DFT results

Formula & System & Method & Remark & Specific resistance added to the clean boundary's [fΩ m²] & Specific resistance [fΩ m²] & Mean electron reflection probability [%] & Landauer conductance per area [×10¹⁵ S/m²] \\
\hline
Co at the Σ17 (410)[001] symmetric tilt CSL boundary in fcc Cu & taking the place of copper atoms, 3.79 solute atoms per square nanometre & LDA + Landauer transport & the same calculation in r2SCAN missed its lab check on pure metals' clean boundaries; the functionals differ widely on the added resistance; what a magnetic solute adds depends strongly on the functional; may not be converged & 0.257 & 0.382 & 30.3 & 0.7935 \\